Mg4La2PtCu (Amm2), neutral La-on-Mg antisite (next to 2 Cu, 5 La, 4 Mg and 1 Pt), 32-atom cell by DFT-r2SCAN -> average outward displacement of the defect's nearest neighbors 0.067 Å, largest displacement of a host atom 0.118 Å
Ag2 Cd1 Ge1 Te4 (I-4, #82), Cd_Ge⁰, 32-site supercell by DFT-r2SCAN -> average outward displacement of the defect's nearest neighbors 0.172 Å, largest displacement of a host atom 0.209 Å
Al2 In3 N8 Sc3 (P3m1, #156), In_Al⁰ (site 2 of 2), 32-site supercell by DFT-r2SCAN -> average outward displacement of the defect's nearest neighbors 0.198 Å, largest displacement of a host atom 0.202 Å
Al9 Cu1 Mo1 W1 (P312, #149), Cu_Al⁰ (site 1 of 4), 36-site supercell by DFT-r2SCAN -> average outward displacement of the defect's nearest neighbors -0.029 Å, largest displacement of a host atom 0.130 Å
Nb1 Ru6 Ta2 Ti3 (P4mm, #99), Nb_Ti⁰ (site 1 of 3), 24-site supercell by DFT-r2SCAN -> average outward displacement of the defect's nearest neighbors 0.029 Å, largest displacement of a host atom 0.035 Å
C2 O6 Rb1 Tl1 (R-3, #148), V_C⁰, 30-site supercell by DFT-HSE06 -> average outward displacement of the defect's nearest neighbors -0.454 Å, largest displacement of a host atom 1.155 Å
C2 Hf4 In1 Zn1 (P-6m2, #187), V_Hf⁰ (site 2 of 2), 32-site supercell by DFT-r2SCAN -> average outward displacement of the defect's nearest neighbors 0.107 Å, largest displacement of a host atom 0.341 Å
Cu2 Ge1 La2 Sn1 (P-6m2, #187), Ge_Sn⁰, 24-site supercell by DFT-r2SCAN -> average outward displacement of the defect's nearest neighbors -0.110 Å, largest displacement of a host atom 0.110 Å
Al2 Co1 Cu1 Ir2 Ti2 (P-4m2, #115), Cu_Ir⁰ (site 2 of 2), 32-site supercell by DFT-r2SCAN -> average outward displacement of the defect's nearest neighbors -0.007 Å, largest displacement of a host atom 0.023 Å
antiperovskite Sm3AlC, V_C⁰, 40-site supercell by DFT-PBEsol -> average outward displacement of the defect's nearest neighbors 0.065 Å, largest displacement of a host atom 0.065 Å
Al6 Cu1 Ni4 Rh1 (Amm2, #38), Ni_Al⁰ (next to 6 Al, 6 Ni and 2 Rh), 24-site supercell by DFT-r2SCAN -> average outward displacement of the defect's nearest neighbors -0.003 Å, largest displacement of a host atom 0.079 Å
Au3 Ga1 Mg4 (P4/mmm, #123), Au_Ga⁰, 32-site supercell by DFT-r2SCAN -> average outward displacement of the defect's nearest neighbors -0.025 Å, largest displacement of a host atom 0.090 Å